Calculated properties

| Crystal | Functional | Remark | E(substitutional Ge) − E(most stable Ge state there) [eV] | Energy of the Ge_Rh–V_Rh pair relative to the most stable Ge state there [eV] |
|---|---|---|---|---|
| Ge diffusion in bulk Rh | RPBE | the same calculation in r2SCAN missed its lab check | 0.00 | 1.49 |